Crystal	System	Theory	net IAO charge on the outer-sphere waters [e]
aqueous [WF2(OH)3(H2O)]⁻	octahedral, triplet	ωB97M-V/SMD//B3LYP-D4 with 12 explicit outer waters	-0.22
aqueous [Hg(CH2N5)2(H2O)3] complex	square pyramidal, singlet, ligand bound by 2 ring N; ligand, in any protonation state: 5-aminotetrazolate	ωB97M-V/SMD//B3LYP-D4 with 12 explicit outer waters	-0.18
GeOF2²⁻ (aq)	S = 0 state in trigonal-pyramidal geometry	ωB97M-V/SMD//B3LYP-D4 with 12 explicit outer waters	-0.60
aqueous [VO(C6H6O7)(OH)(H2O)] complex	octahedral, singlet, ligand bound by 1 alcohol O and 2 carboxyl O, protonated at carboxyl O ×2; ligand, in any protonation state: citrate	ωB97M-V/SMD//B3LYP-D4 with 12 explicit outer waters	0.25
Bi(C5H7O2)(OH)(H2O)2⁺ (aq)	roughly square pyramidal, singlet, ligand bound by 2 carbonyl O; ligand, in any protonation state: acetylacetonate	ωB97M-V/SMD//B3LYP-D4 with 12 explicit outer waters	0.09
[TeO(H3SiO4)2(OH)3]⁻ anion in water	octahedral, singlet, ligand bound by 2 O, protonated at O ×6; ligand, in any protonation state: silicate	ωB97M-V/SMD//B3LYP-D4 with 12 explicit outer waters	0.08
Au(C3H4N2)2⁺ (aq)	linear, singlet, ligand bound by 2 ring N, protonated at ring N ×2; ligand, in any protonation state: pyrazole	ωB97M-V/SMD//B3LYP-D4 with 12 explicit outer waters	0.16
aqueous [B(C2H4NO2)(C2H5NO2)(OH)2]	tetrahedral, singlet, ligand bound by 1 amine N and 1 carboxyl O, protonated at amine N; ligand, in any protonation state: glycinate	ωB97M-V/SMD//B3LYP-D4 with 12 explicit outer waters	-0.07
aqueous [NbO(C2H4NO2)(C2H5NO2)(OH)2] complex	octahedral, singlet, ligand bound by 1 amine N and 2 carboxyl O, protonated at amine N; ligand, in any protonation state: glycinate	ωB97M-V/SMD//B3LYP-D4 with 12 explicit outer waters	-0.10
Si(C3H2O4)2(OH)2²⁻ (aq)	octahedral, singlet, ligand bound by 4 carboxyl O; ligand, in any protonation state: malonate	ωB97M-V/SMD//B3LYP-D4 with 12 explicit outer waters	-0.54
aqueous [Hf(C6H5O)(OH)5]²⁻	octahedral, singlet, ligand bound by 1 phenolic O; ligand, in any protonation state: phenolate	ωB97M-V/SMD//B3LYP-D4 with 12 explicit outer waters	-0.79
aqueous [Mo(H3SiO4)(OH)3(H2O)] complex	trigonal bipyramidal, triplet, ligand bound by 1 O, protonated at O ×3; ligand, in any protonation state: silicate	ωB97M-V/SMD//B3LYP-D4 with 12 explicit outer waters	0.20